HSE06 on r2SCAN+rVV10 geometries gives a polar o-phase (Pca21) HfO2 (100) film with 6 layers of metal ions and vacuum on both sides (polar axis along c, each face with 1 × (2 N substituted for 3 O) per 25 Å² surface cell) (remark: not checked against measurements; the k-mesh can miss a band edge) an EA (bulk band edge, mean of both faces) of 2.45 eV.

r2SCAN+rVV10 gives a free-standing (010) film of 6 cation layers cut from polar orthorhombic (Pca21) ZrO2 (polar axis c, with 2 × (O added as a peroxide) on each face per 27 Å² cell) (remark: not checked against measurements; the k-mesh can miss a band edge) an EA (bulk band edge, mean of both faces) of 4.93 eV.

HSE06 on r2SCAN+rVV10 geometries gives a polar o-phase (Pca21) Hf0.5Zr0.5O2 (010) film with 6 layers of metal ions and vacuum on both sides (polar c axis, alternating Hf and Zr planes, 1×2 supercell, clean surfaces) (remark: not checked against measurements; it may have no barrier to the lower form; only metastable; the k-mesh can miss a band edge) an EA (bulk band edge, mean of both faces) of 2.76 eV.

r2SCAN+rVV10 gives a free-standing (101)-oriented anatase TiO2 film (I41/amd, 6 cation layers thick) (without adsorbed species) (remark: not checked against measurements; the k-mesh can miss a band edge) an EA (bulk band edge, mean of both faces) of 5.19 eV.

r2SCAN+rVV10 gives the 6-cation-layer α-Al2O3(11-20) slab (corundum, R-3c) in vacuum (Miller indices referred to a 4.8 × 4.8 × 13.0 Å cell, clean surface) (remark: not checked against measurements; the k-mesh can miss a band edge) an EA (bulk band edge, mean of both faces) of 1.64 eV.

r2SCAN+rVV10 predicts that a free-standing (100) film of 2 cation layers cut from body-centred tetragonal (P42/mnm) ZnO (Miller indices referred to a 5.5 × 5.5 × 3.3 Å cell, clean surface) (remark: not checked against measurements; the k-mesh can miss a band edge) has an EA (bulk band edge, mean of both faces) of 4.61 eV.